Calculated properties

PET-OMat-S (machine-learned potential) gives Ce3ZrO8 (space group C2/c) (+3.6% biaxial strain in the (010) plane) an elastic strain energy of 31.15 meV per atom and a half-trace of the in-plane stress tensor (compression negative) of 9.274 GPa.